Computed values

Formula	System	Functional	Remark	Result
Cmcm CaSO4(001) on F-43m AlP(110)	-	r2SCAN+rVV10	-	work per unit area to separate the interface into two free surfaces 0.21 J m⁻²; minimum distance across the interface d_min 1.96 angstrom; interface dipole (ID) -0.85 eV
Zn0.875Mg0.125S0.5625Te0.4375/Zn0.5625Cd0.4375S0.75Te0.25 on GaAs(001)	-	HSE06 + SOC	-	band offset CBM(Zn₀.₅₆₂₅Cd₀.₄₃₇₅S₀.₇₅Te₀.₂₅) − CBM(Zn₀.₈₇₅Mg₀.₁₂₅S₀.₅₆₂₅Te₀.₄₃₇₅) -0.648 eV; band offset VBM(Zn₀.₈₇₅Mg₀.₁₂₅S₀.₅₆₂₅Te₀.₄₃₇₅) − VBM(Zn₀.₅₆₂₅Cd₀.₄₃₇₅S₀.₇₅Te₀.₂₅) 0.195 eV; computed band gap E_g of Zn₀.₈₇₅Mg₀.₁₂₅S₀.₅₆₂₅Te₀.₄₃₇₅ 2.177 eV; computed band gap E_g of Zn₀.₅₆₂₅Cd₀.₄₃₇₅S₀.₇₅Te₀.₂₅ 1.725 eV
interface of In₀.₈₇₅Al₀.₁₂₅As₀.₆₂₅P₀.₃₇₅ with InP, strained to InP (110)	-	HSE06 + SOC	-	band offset CBM(InP) − CBM(In₀.₈₇₅Al₀.₁₂₅As₀.₆₂₅P₀.₃₇₅) 0.082 eV; band offset VBM(In₀.₈₇₅Al₀.₁₂₅As₀.₆₂₅P₀.₃₇₅) − VBM(InP) 0.321 eV; computed band gap E_g of In₀.₈₇₅Al₀.₁₂₅As₀.₆₂₅P₀.₃₇₅ 0.981 eV; computed band gap E_g of InP 1.384 eV
Cu(111) bonded to LaInO₃(001) (orthorhombic perovskite type)	-	r2SCAN+rVV10	-	interfacial distance 1.74 angstrom
interstitial F at the C54-TiSi₂(311)/Si(111) interface	incorporated dose: 1.3x10^14 at/cm2	r²SCAN	another sort of site lies lower; an idealized interface; this method failed its lab check	n-SBH shift relative to the undoped interface 0.01 eV
hexagonal WN(0001)/rhombohedral LiCoO₂(0001)	-	r2SCAN+rVV10	-	minimum distance across the interface d_min 2.19 angstrom; interface dipole (ID) 4.94 eV
Cu(111) bonded to Ca-terminated CaZrO₃(010) (orthorhombic perovskite type)	-	r2SCAN+rVV10 with HSE06 band edges	-	n-type SBH 2.23 eV
cubic Cu₃Au(100)/HfO₂(010) (Pbca)	-	r2SCAN+rVV10	-	minimum distance across the interface d_min 1.98 angstrom; interface dipole (ID) 0.58 eV
tetragonal CdSiAs₂(101)/tetragonal CuInSe₂(101) heterointerface	-	r2SCAN+rVV10 with dielectric-dependent hybrid r2SCAN band edges	this method missed its lab check	band offset VBM(CdSiAs₂) − VBM(CuInSe₂) 0.35 eV; band offset CBM(CdSiAs₂) − CBM(CuInSe₂) 1.12 eV
MgAg on AlN(10-10)	-	r²SCAN	-	interface energy per unit area 1.59 J m⁻²
P21 Te2O5(001) on Cmc21 Si2N2O(110)	-	r2SCAN+rVV10	-	work per unit area to separate the interface into two free surfaces 2.48 J m⁻²; minimum distance across the interface d_min 1.64 angstrom; interface dipole (ID) 0.45 eV
Fm-3m Xe(110) on Pn-3m Cu2O(110)	-	r2SCAN+rVV10 with HSE06 band edges	-	band offset VBM(Xe) − VBM(Cu₂O) -4.28 eV; band offset CBM(Xe) − CBM(Cu₂O) 0.74 eV
YAs contact on Si(110)	-	r²SCAN	-	interface energy per unit area 1.22 J m⁻²
R-3 NiTiO3(10-11) on I-42m Zr3GeO8(001)	-	r2SCAN+rVV10	-	work per unit area to separate the interface into two free surfaces 1.59 J m⁻²; minimum distance across the interface d_min 1.96 angstrom; interface dipole (ID) -0.31 eV
monoclinic Pb₂O₃(10-1)/cubic CdS(110)	-	r2SCAN+rVV10	-	work per unit area to separate the interface into two free surfaces 0.90 J m⁻²; minimum distance across the interface d_min 1.64 angstrom; interface dipole (ID) -0.01 eV
interface of AlAsP (P fraction 0.125) with Al₀.₃₇₅Ga₀.₆₂₅As₀.₈₁₂₅P₀.₁₈₇₅, strained to GaAs (001)	-	HSE06 + SOC	-	band offset CBM(Al₀.₃₇₅Ga₀.₆₂₅As₀.₈₁₂₅P₀.₁₈₇₅) − CBM(AlAs₀.₈₇₅P₀.₁₂₅) 0.264 eV; band offset VBM(AlAs₀.₈₇₅P₀.₁₂₅) − VBM(Al₀.₃₇₅Ga₀.₆₂₅As₀.₈₁₂₅P₀.₁₈₇₅) -0.354 eV; computed band gap E_g of AlAs₀.₈₇₅P₀.₁₂₅ 1.974 eV; computed band gap E_g of Al₀.₃₇₅Ga₀.₆₂₅As₀.₈₁₂₅P₀.₁₈₇₅ 1.884 eV
a-Hf₀.₉Lu₀.₁O₁.₉₅/1L-MoTe₂ interface	-	r2SCAN with hybrid band edges	a learned potential made the glass; this method failed its lab check	band offset CBM(Hf₀.₉Lu₀.₁O₁.₉₅) − CBM(MoTe₂) 1.745 eV; band offset VBM(MoTe₂) − VBM(Hf₀.₉Lu₀.₁O₁.₉₅) 3.071 eV
Ir₂Si contact on Si(001), with B segregation	-	r2SCAN with HSE06 band edges	this method failed its lab check	n-type SBH 0.80 eV; p-type SBH 0.32 eV
V in the Ru matrix (T = 800 K)	-	r²SCAN	-	free energy of grain boundary segregation -0.167 eV; grain boundary segregation energy for the lowest-energy site -0.204 eV; lattice volume expansion per solute atom -0.436 Å³
I-42d AgInTe2(110) on P-4m2 CdZnTe2(100) [zincblende (110)]	-	HSE06	not checked against measurements	band offset VBM(AgInTe₂) − VBM(CdZnTe₂) 0.20 eV; band offset CBM(AgInTe₂) − CBM(CdZnTe₂) -0.53 eV
I4/mmm WSi2(001) on Fd-3m MgAl2O4(110)	-	r2SCAN+rVV10	this method failed a lab check: work of separation	work per unit area to separate the interface into two free surfaces 1.84 J m⁻²
P-62m TaN(10-10) on P3121 BaZnO2(0001)	-	r2SCAN+rVV10 with HSE06 band edges	this method failed a lab check: a barrier's change between two metals on one substrate	n-type SBH 0.54 eV; p-type SBH 3.44 eV
hexagonal WSe₂(0001)/rhombohedral MgPSe₃(0001) heterointerface	-	r2SCAN+rVV10 with HSE06 band edges	-	band offset VBM(WSe₂) − VBM(MgPSe₃) 1.66 eV; band offset CBM(WSe₂) − CBM(MgPSe₃) 0.07 eV
orthorhombic CuTe(001)/InSe(0001) (P-6m2)	-	r2SCAN+rVV10	this method failed a lab check: work of separation	work per unit area to separate the interface into two free surfaces 0.24 J m⁻²